Calculated properties

Within HSE12s+SOC, a (010)-oriented surface of orthorhombic NbWMo4 (Cmm2) (6.7 Å slab) is found to have a vacuum work function of 4.83 eV.
Within r2SCAN, the (110) surface of TiNbWAl (P4mm) (11.5 Å film) is found to have a vacuum work function of 4.67 eV.
Within TM, the (100) surface of TiNiCu2 (P4/nmm) (9.2 Å film) is found to have a vacuum work function of 4.18 eV.
Within LDA, a (100)-oriented surface of orthorhombic BaCaGe (Pnma) (17.0 Å slab) (remark: doubtful) is found to have a vacuum work function of 3.74 eV.
Within r2SCAN, the (100) surface of CaPtZnAl2 (I4mm) (6.2 Å film) is found to have a vacuum work function of 3.78 eV.
A (001)-oriented surface of monoclinic NbWMo2C2 (P21) (18.2 Å slab) was studied in optB88-vdW, where its vacuum work function equals 4.13 eV.
Within vdW-DF3-opt1, a (101) film of Nb8Ru (about 9 Å thick ({310} on the underlying cubic axes)) is found to have a vacuum work function of 3.92 eV.
A (101)-oriented surface of tetragonal Ba3Mg2 (P4/mmm) (8.4 Å slab) was studied in r2SCAN, where its vacuum work function equals 2.62 eV.
Within HSEsol, substitutional Sb on the S site (next to 1 Cr and 2 In) in a sheet of InCrS3 (site fraction 1/12) (remark: doubtful) is found to have a vacuum work function of 5.93 eV.
A (110)-oriented surface of tetragonal V2NiCu (P4/mmm) (8.8 Å slab) was studied in LDA, where its vacuum work function equals 4.51 eV.
A (110)-oriented surface of cubic TiIrCoSi (F-43m) (6.3 Å slab) was studied in PBEsol (remark: not the ground state), where its vacuum work function equals 4.46 eV.
The (100) surface of BaRuP (P4/nmm) (8.1 Å film) was studied in PBEsol, where its vacuum work function equals 3.03 eV.
A thin (110)-oriented layer of Fe4CoAl (approx. thickness 8 Å, Ga instead of the outermost Al) was studied in HSE06, where its vacuum work function equals 4.75 eV.
A (100)-oriented surface of monoclinic FeHgO (C2/m) (4.3 Å slab) was studied in PBEsol, where its vacuum work function equals 4.79 eV.
A (110)-oriented surface of tetragonal WRu2Ga (P4/mmm) (6.3 Å slab) was studied in optB88-vdW, where its vacuum work function equals 5.02 eV.
Within HSE06, a (001)-oriented surface of monoclinic Pt3Ge2Si2 (C2/m) (5.0 Å slab) is found to have a vacuum work function of 4.82 eV.